First-principles data

At the r²SCAN+U level, Sr3Fe2RuO9 (P-3m1) shows an elastic constant (C11) of 289 GPa, an elastic constant (C12) of 117 GPa, an elastic constant (C13) of 102 GPa, an elastic constant (C33) of 301 GPa, an elastic constant (C44) of 78.3 GPa and an elastic constant (C14) of 17.5 GPa. At the r²SCAN+rVV10 level, C10H10Br6N2O2U (P-1, #2) shows an elastic constant (C45) of -3.1 GPa, an elastic constant (C46) of 3.8 GPa and an elastic constant (C56) of -1.9 GPa. According to DFT (r2SCAN), Co2Sc3 (C2/m, #12) has a bulk modulus of 72 GPa. According to r²SCAN+rVV10, BrIOSr2 (C2/m, #12) has a distance to the next valence band of 0.00 eV. According to r²SCAN+rVV10, Cl9PSe (Ima2, #46) has a nearest neighbours (P–Cl) of 1.94 Å and a nearest neighbours (Se–Cl) of 2.20 Å. According to r²SCAN+U, NiO12Te4 (P1, #1) has an elastic constant (C24) of 9.9 GPa, an elastic constant (C25) of 6.0 GPa, an elastic constant (C26) of -20.2 GPa, an elastic constant (C34) of 19.2 GPa, an elastic constant (C35) of -17.6 GPa and an elastic constant (C36) of 5.5 GPa. At the DFT (r2SCAN) level, Ca2Ga4MgPd3 (P-4m2, #115) shows a permittivity at 633 nm (ε1) of -15 and a permittivity at 633 nm (ε2) of 8.2. According to hybrid DFT (HSE06), As4Ba3In2 (C2/c, #15) has a computed least direct gap of 1.39 eV and a computed band gap with spin-orbit coupling of 1.35 eV. According to hybrid DFT (HSE06), CdH4N12P6 (Cmce, #64) has a computed band gap of 5.64 eV. At the DFT (r2SCAN) level, La4ScAg (P4/mmm) shows a formation energy of -0.06 eV/atom. At the r²SCAN+rVV10 level, CaSbSn2 (P4/mmm, #123) shows an interband ε2 (0.5 eV) of 74, an interband ε2 (0.75 eV) of 84, an interband ε2 (1 eV) of 60, an interband ε2 (1.25 eV) of 46, an interband ε2 (1.5 eV) of 32 and an interband ε2 (2 eV) of 19. According to DFT (r2SCAN), Ac2B4Ir5 (Fmmm, #69) has a nearest neighbours (Ir–B) of 2.17 Å and a nearest neighbours (Ac–B) of 3.10 Å.